Simulation summary

Formula & Space group & Method & Result \\
\hline
RbGaF3 & Fm-3m & DFT-r2SCAN & crystal density 4.22 g/cc; cohesive energy 3.99 eV/atom \\
Zr2GePS2 & P-4m2 & DFT-r2SCAN & crystal density 5.56 g/cc; energy above the convex hull of competing phases 58 meV/atom; cohesive energy 5.45 eV/atom; D(E$_{F}$) 0.28 per eV per atom \\